| Crystal | System | Theory | Remark | ⁷¹Ga quadrupole coupling constant (C_Q) [MHz] |
|---|---|---|---|---|
| amorphous InGaZnO4 generated with a cooling rate of 3 K/ps | Ga atom (bonded to 5 O at 1.90 to 2.02 Å), sample 8, generated by quenching, no defect introduced | LAK on r2SCAN geometries | such values missed their lab check; a learned potential made the glass | 10.3 |
| non-crystalline In-Ga oxide of metal composition In:Ga = 1:1 | Ga atom (bonded to 4 O; 3.79 Å from the defect) at an O vacancy (charge +2; the missing O was bonded to 3 In and 1 Ga; nearest metals In at 2.2 Å, Ga at 2.3 Å, In at 2.5 Å, In at 2.6 Å and Ga at 3.8 Å) | LAK on r2SCAN geometries | such values missed their lab check; a learned potential made the glass | -24.1 |